Simulation summary

crystal & space group & system & theory & remark & result \\
\hline
GeAsSe & Pnna & 2D slab, 3-layer & r2SCAN+D3(BJ) & - & theoretical band gap 2.02 eV \\
(1 1 0) GeSiO$_4$ surface & C222$_1$ & 15.2 Å thick film & revTPSS & - & theoretical band gap 4.15 eV \\
BiSbSeTe2 & Pm & sheet, 1 layer & PBE+D3(BJ) & - & energy of formation -0.14 eV/atom \\
tetra-auricupride (AuCu) & - & (1 1 0) face, 8.0 Å thick film & DFT-PBEsol & - & mean distance to the nearest neighbour 2.653 Å; distance between the film's outermost nuclei 6.064 Å; shortest distance between two atoms 2.634 Å \\
ZnSiCS & R3m & - & DFT-PBEsol & - & volume 13.9 Å³/atom \\
Ge3Si3N8 & C2 & neutral Si interstitial, 28-atom cell, from the pure elements & optB88-vdW & doubtful: it includes the strain energy of another functional's geometry & defect formation energy 7.07 eV \\
Sn4S4SeTe3 & Cm & neutral Se-on-Sn antisite (next to 4 S, 1 Se and 1 Te), 24-atom cell, from the pure elements & DFT-PBE & - & defect formation energy 1.65 eV \\
TaW$_2$ & Fmmm & -1.2% in-plane biaxial strain, (001)-oriented (pseudocubic {110}) & DFT-PBE & - & lattice constant a 3.177 Å; lattice constant b 4.519 Å; lattice constant c 13.78 Å \\